{"formula": "Al₂IrMoRu₂", "sg": "I4mm, no. 107", "xc": "PBEsol", "remark": "doubtful", "energy of mixing from MoIr3Al2 and MoRu3Al2 in the P4/mmm structure [meV/atom]": -20.38}